Compound, Symmetry, System, Functional, Remark, Result
the reaction HCHO* → CH2* + O* on Ru(0001) precovered with 2.0 CH2CHCHCH2 per nm², -, 1.02 nm² cell, harmonic transition-state theory on optB88-vdW//rev-vdW-DF2, the same calculation in rev-vdW-DF2 missed its lab check on clean surfaces' barriers; any barrier to entering the layer is left out, "log10 of the reactive uptake coefficient at 300 °C, excluding site blocking by the layer 0.0"
substitutional Si–V_Al pair diffusion along the Σ3 (111)[1-10] symmetric tilt grain boundary in CsCl-type RhAl, -, -, RPBE, not checked against measurements, segregation energy of the defect from the RhAl lattice interior (negative = trapped at the boundary) -1.13 eV
rock salt magnesium oxide, -, "Pt dopant on a Mg site (Pt_Mg), defect charge of +2", HSE06 (partly with r2SCAN force constants) + T-matrix, not checked against measurements; the defect's scattering is probably a little low; a charged defect's resonance can depend on the cell's size, "ν_res, lowest resonant scattering frequency of phonons, sharp or broad, from phase shifts 4.6 THz"
surface-bound Mo(PF3)6 on silicon-terminated Mo3Si(110), -, -, detailed balance with unit sticking on optB88-vdW//rev-vdW-DF2, the same calculation in rev-vdW-DF2 missed its lab check on binding energies, "desorption rate constant at 200 °C, log10(k/s⁻¹) 10.9; desorption rate constant at 300 °C, log10(k/s⁻¹) 12.0; desorption rate constant at 400 °C, log10(k/s⁻¹) 12.8"
"hydroxylated α-Al2O3(0001), with 15.3 bridging OH per nm²", -, "band of the O-H stretch of hydrogen-bonded OH bonded to two Al (the 4th highest in wavenumber of 4 such; one mode per cell) at the reacting site after the step O-H* + (O)2HfCl2* → (O)3HfCl* + HCl (earlier: HfCl4 binds at O-H and loses Cl as HCl, then the grafted group loses Cl as HCl to another O-H), 1.4 nm² cell", r2SCAN+rVV10, such values missed their lab check in r2SCAN+rVV10; the product may have lower forms, vibrational frequency in the harmonic approximation 3652 1/cm; harmonic vibrational frequency upon H-to-D isotopic substitution 2658 1/cm
beta-silicon nitride, #176, "complex of antisite Si on the N sublattice and H in an interstitial position (Si_N–H_i), N site type: 3 × Si at mean 1.73 Å, spin polarization 0 μB at q = +2 and 1 μB at q = +1, metastable minimum used for q = +1", DD-r2SCAN, one charge is never the lowest (negative U); the pair isn't bound at some charges; such values missed their lab check, "Eem for electron capture at q = +2 (vertical, if radiative) 2.37 eV; Franck-Condon photoionization energy for electron release from charge +1 5.07 eV; vertical PL energy, valence band hole captured by the defect at q = +1 1.89 eV; E_opt (vertical), hole photoionization to the valence band from charge +2 4.58 eV"
clean (111) surface of Cu2O, -, "O atom (in CH3O3S; bonded to S, and to Cu of the surface) of reacted MeSO3H (split into CH3O3S (on Cu) and H (on O)), at a coverage of 0.81/nm²", HSE06 ΔSCF on r2SCAN+rVV10 geometries, "its lab check passed, but had no case like this; another termination may be more stable; the surface is metastable, as it has a lower form; includes a rearrangement of the slab; other products may be lower", "O 1s BE (vs. E_vac of the adsorbate-free surface, one-point calibration to experiment) 537.08 eV; O 1s CLS relative to the substrate component 1.41 eV"
wurtzite GaN, P63mc, "Cd on Ga's site next to S on N's site, charge +1, spin 1/2, about C1 symmetry, nucleus: Ga with 4 N at 1.92 to 1.96 Å, 5.21 Å from the atom with the most spin", HSE06 hybrid DFT, the isotropic part lacks core polarization, smallest-magnitude principal value of the ⁶⁹Ga hyperfine tensor -21.2 MHz; intermediate-magnitude principal value of the ⁶⁹Ga hyperfine tensor -29.1 MHz; ⁶⁹Ga principal hyperfine coupling constant (largest in magnitude) -30.7 MHz
cubic yttrium oxide, -, "complex of an Al dopant on an Y site and an O self-interstitial (Al_Y–O_i), charge +1, spin 1/2, on the Y site with 6 O at a mean 2.28 Å, about C1 symmetry, nucleus: Al with 5 O at 1.82 to 2.09 Å, part of the defect, 3.03 Å from the atom with the most spin", DD-PBE0 on HSE06 geometries, this charge is never the stable one; the isotropic part lacks core polarization, isotropic hyperfine parameter a for ²⁷Al -4.73 MHz; ²⁷Al dipolar hyperfine coupling b (A∥ = a_iso + 2b) 0.46 MHz
gas-phase ligand exchange Rh(acac)(cod) + SiH(CH3)3 → RhH(cod) + Si(CH3)3(OC(CH3)(CHC(CH3)(O))), -, "acac: acetylacetonate, cod: 1,5-cyclooctadiene", ωB97X-D3(BJ), -, reaction entropy change ΔS at 298 K and a pressure of 1 bar 42.8 J/(mol K); zero-point energy correction to the reaction enthalpy -5.0 kJ/mol
wurtzite AlN, P63mc, "Li on Al's site next to Mg on Al's site, in its lowest form at each charge", HSE06 hybrid DFT, not checked against measurements, "variation in defect formation energy with Fermi level at the top of the valence band, charge state -1, isotropic volume change of -1.5% 178 meV; variation in defect formation energy with Fermi level at the top of the valence band, charge state -1, isotropic volume change of +1.5% -186 meV; ΔE_form (-2% biaxial strain, (001) plane, q = -1, EF at VBM) 606 meV; ΔE_form (+2% biaxial strain, (001) plane, q = -1, EF at VBM) -708 meV; formation energy at -1% strain under [100] uniaxial stress relative to the unstrained crystal, charge state -1, energetically most favourable orientation, Fermi level at the valence band maximum 102 meV; formation energy at +1% strain under [100] uniaxial stress relative to the unstrained crystal, charge state -1, energetically most favourable orientation, Fermi level at the valence band maximum -147 meV"
F-43m InSb containing 4.5×10²⁰ cm⁻³ of Si_In defects (3.12% of In sites), -, "neutral dopants in a periodic supercell, undoped r2SCAN+rVV10 lattice parameters", r2SCAN meta-GGA, the same calculation in HSE06 missed its lab check, "SOC-induced change in the optical effective mass (undoped host, rigid-band approximation, same electron concentration) -1 %"
B_Si–H complex near the Si(001)/Si4O5N2 interface, -, at a depth of 1.1 Å in the Si from interface 1, HSE06 hybrid DFT, one site in one model, net magnetic moment (spin only) in charge state 0 0.00 Bohr magnetons
Ti2N (dititanium nitride), #136, "vacancy-mediated K diffusion, on the Ti sublattice, in a pair with one Ti vacancy", r2SCAN meta-GGA, -, "μ(K) in the lowest-energy state 0 Bohr magnetons; defect-induced volume change upon relaxation, lowest-energy state 6.0 Å^3; shortest K–N interatomic distance in the most stable configuration 2.59 Å; shortest K–Ti interatomic distance in the most stable configuration 2.75 Å"
ZrSi2 (zirconium disilicide), #63, "Ar at a vacancy trap on the Si sublattice, lowest-energy Si site, Ar coordinated by 12 Si and 4 Zr", r2SCAN meta-GGA, -, Ar Bader charge -0.19 e; volume of the Ar atom's Bader basin 16.9 Å^3
the aqueous oxidation of the Ge-Ge bond of GeH(GeH3)2-GeH3 (a cluster model of germanium) by ClO⁻, -, "3 further explicit waters, etchant at 1 mol/L, one-step oxidation", ωB97M-V/SMD//B3LYP-D4, this method missed its lab check, "ΔE_elec of the reactant complex vs. separated reactants -29.4 kJ/mol; electronic energy of the transition state relative to the separated reactants (2 Ge-O bonds form, Ge-Ge breaks and O-Cl breaks) 56.3 kJ/mol; electronic energy change from the isolated reactants to the product complex -367.8 kJ/mol"
monoclinic hafnium oxide, -, "complex of a Sc dopant on a Hf site and a Si dopant on a Hf site (Sc_Hf–Si_Hf), charge -2, spin 1/2, about C1 symmetry, nucleus: Si with 3 O at 1.66 to 1.68 Å, part of the defect and with the most spin", HSE06 hybrid DFT, -, Voronoi atomic spin population ρ 0.613 electrons; s-orbital spin population in the atom's PAW sphere 0.174 electrons; p-projected spin magnetization within the atom's PAW sphere 0.177 electrons; d-projected spin magnetization within the atom's PAW sphere 0.008 electrons
hydroxylated β-Ga2O3(010) with 5.8 terminal and 5.8 bridging OH/nm², -, "reaction O-Ga(NMe2)2* + H2O → O-Ga(NMe2)(OH)* + HNMe2 (co-reactant's ligand exchange; following O-H* + Ga(NMe2)3 → O-Ga(NMe2)2* + HNMe2; the grafted Ga is bonded to one O and one OH of the surface), periodic surface cell, 1.37 nm²", r2SCAN+rVV10, the saddle covers only a later part of the step, "qB(reacting Ga, TS) 1.81 e; qB(reacting N, TS) -1.18 e"
"Al0.75Sc0.25N (wurtzite), Ca content 8.33% and Ti content 8.33% of cation sites", -, "cell relaxed to zero stress, single Al28Sc12Ti4Ca4N48 SQS, all units switched together via the layered hexagonal phase", HSE06 on r2SCAN+rVV10 geometries, not checked against measurements, polarisation switching barrier 87.3 meV per formula unit
normal-density amorphous SiO2 generated by bond switching, -, "reaction Si-O + H2 → Si-H + H-O of one molecule with one Si-O bond, for cleavage of one 1.64 Å bond selected for a low transition-state energy, where the attacked Si has 4 O neighbors and the departing O has 2 Si neighbors, with an Si–O–Si angle of 129°", PBE0-D3(BJ) on r2SCAN+rVV10 geometries, the glass is a bond-switching model, theoretical supercell bandgap at the Γ point prior to insertion of the molecule 8.31 eV; theoretical zone-center band gap of the supercell with the intact molecule next to the reaction site 8.36 eV; theoretical Γ-point band gap of the cell at the transition state 7.72 eV; theoretical Eg(Γ) of the product cell 8.12 eV
Ir_Co defect 0.9 Å beneath the Co/Si-terminated (100) surface of CoSi, -, -, rev-vdW-DF2, this method missed its lab check on pure metals; the clean slab may be magnetic, "E_sub (Ir from Ir(s), Co to FM Co(s)) -0.20 eV"
TiC (titanium carbide), #225, "vacancy-mediated K diffusion, on the Ti sublattice, in a pair with one Ti vacancy", r2SCAN meta-GGA, -, "Bader charge on K in the most stable configuration 0.61 e; μ(K) in the lowest-energy state 0 Bohr magnetons; defect-induced volume change upon relaxation, lowest-energy state 8.7 Å^3; shortest K–C interatomic distance in the most stable configuration 2.46 Å; shortest K–Ti interatomic distance in the most stable configuration 2.91 Å"
bare Ge(100) in the p(2×2) buckled-dimer reconstruction, -, "surface Ge atom (bonded to 4 Ge, and to Al of the adsorbate; 1.9 Å below the adsorbate-free surface's top heavy atom) beside the adsorbed product of the step AlMe2* → AlMe* + Me* (earlier: AlMe3 monomer dissociates at its bond to Me), at a coverage of 0.78/nm²", HSE06 ΔSCF on r2SCAN+rVV10 geometries, "its lab check passed, but had no case like this; a 3p hole stands in for the 3d one; the product may have lower forms", "Ge 3d5/2 BE (vs. E_vac of the adsorbate-free surface, one-point calibration to experiment) 33.54 eV; Ge 3d5/2 CLS relative to the substrate component -0.28 eV"
a shorted capacitor of polar (Pca21) ZrO2 (001) between N-ended HfN(111) electrodes, -, "8 cation planes thick, rock-salt HfN strained to fit the film, abrupt single-domain model, polarization counted from cubic fluorite", TASK on r2SCAN+rVV10 geometries, the same calculation in HSE06 missed its lab check; an electrode reconstructed, n-type Schottky barrier with polarisation pointing away from the interface 2.32 eV; n-type Schottky barrier with polarisation pointing towards the interface 2.27 eV; p-type SBH (polarization away from the interface) 2.81 eV; hole SBH at the interface on the head side of the polarization vector 2.85 eV
fragmentation of adsorbed Al(CH2CHCH2)(CH3)2 into Al(CH2CHCH2)(CH3) and CH3 adspecies on Al-terminated Ni2Al3(10-11), -, -, RPBE//rev-vdW-DF2, this method puts whole depositions too far uphill, reaction energy at infinite separation of the adsorbed species -0.43 eV
rutile TiO2(110) after surface fluorination to a terminal F coverage of 5.2/nm² and a bridging F coverage of 5.2/nm², -, "etch step *TiF2 + *O + HF(g) + H2O(g) → *TiF2-F + *O-H + H2O(g) (HF splitting its H-F bond over TiF2 and O, with H2O as the proton's relay), initial-state bond distances from one Ti at the site: 1.86, 1.90, 1.90 and 2.02 Å to O, 1.97 and 1.97 Å to F, surface cell of 1.15 nm²", ωB97M-V//r2SCAN+rVV10, "not checked against measurements; a better way to the gas may need less; sensitive to the slab's thickness; the product is barely a minimum; the surface is metastable, as it has a lower form", energy to desorb the gaseous product 0.58 eV
aqueous acid attack by H3O⁺ on cluster-modeled SiO2 (Si(OSiH3)(OH)2-OH) with hydrolytic Si-O bond rupture, -, "associative attack at 1 molar etchant, with 3 more water molecules included explicitly", ωB97M-V/SMD//B3LYP-D4, "this method missed its lab check; probably too high, as the hydronium must stay beside the bond", "ΔE_elec of the reactant complex vs. separated reactants -40.0 kJ/mol; electronic energy of the first transition structure (Si–O formation accompanied by H transfer) measured from the reactants at infinite separation 4.7 kJ/mol; ΔEel(separated reactants → intermediate adduct) -4.9 kJ/mol; E_elec(TS2, Si–O breaking and H transfer) − E_elec(separated reactants) 4.3 kJ/mol; electronic energy change from the isolated reactants to the product complex -40.0 kJ/mol"
zinc-blende AlAs, F-43m, "Ni on Al's site, in its lowest form at each charge", HSE06 hybrid DFT, not checked against measurements, isotropic elastic dipole in charge state 0 (positive for lattice expansion) -2.4 eV
CH2CH2OH adsorbed on Ir(111) precovered with 1.9 (EtCp) per nm², -, 1.61 nm² cell, rev-vdW-DF2, -, shortest C–Ir bond length between adsorbate and surface 2.12 Å; shortest O–Ir bond length between adsorbate and surface 2.30 Å; longest C-H bond length in the adsorbate 1.11 Å; C-C bond length of the adsorbed species 1.51 Å; C–O bond length in the adsorbate 1.46 Å; O–H bond length in the adsorbate 0.99 Å
second intermediate species in Si–N bond rupture via H3PO4 attack on Si(NH2)2(OH)-NHSiH3 (a molecular model of silicon nitride) in water, -, "6 further explicit waters, etchant at 1 mol/L, associative path; at this point: adduct", ωB97M-V/SMD//B3LYP-D4, -, Si-N Wiberg bond order (bond to the leaving group) 0.77; net atomic charge of the silicon centre from intrinsic atomic orbitals 1.78 e; intrinsic atomic orbital (IAO) charge of the departing nitrogen -1.17 e
a Si vacancy near the interface of Si3N4 on Si(111), -, "1.7 Å into the Si from interface 1, at a site bonded to 4 Si", HSE06 hybrid DFT, one site in one model, net magnetic moment (spin only) in charge state -2 0.00 Bohr magnetons; R_min(Si-Si) across the vacancy (charge -2) 2.52 Å
cation-codoped polar orthorhombic HfO2 containing Sr (6.25% of cation sites) and Ta (12.5% of cation sites), -, "zero stress, one Hf26Ta4Sr2O64 SQS supercell, best unconstrained minimum-energy path found for switching 32 f.u.", HSE06 on r2SCAN+rVV10 geometries, not checked against measurements; the saddle is unconfirmed, polarisation switching barrier 3.4 meV per formula unit